DFT results

Compound  Symmetry  Case  Method  Electronic DOS in a window of about ±0.2 eV centered on the Fermi energy [states/eV per atom]
LaScCu4  P6/mmm  (10-10) surface, 14.6 Å film  HISS  0.477
Ni6Nb2Ta5  -  (10-11) thin film, slab thickness of about 8 Å, indexed in the ordered cell, Nb atoms nearest the surface replaced with V  DFT-HSE06  0.704
NiIrY2  P21/m  (100)-oriented surface, 15.6 Å thick film  HSE12+SOC  0.389
Ti3VC3  Cmcm  (001) surface, 6.5 Å film  DFT-PBEsol  0.488